DFT results

Formula	Space group	System	Theory	Net spin moment of the cell [μB]	Largest spin moment on one atom [μB]
AgNCO	P21/m	hydrogen-on-oxygen substitution, 1 of 8 replaced	r2SCAN+D3(BJ)	1	0.140
Rb2PbTe2	Ibam	In substituting for Pb, 1 in 6	r2SCAN+rVV10	1	0.211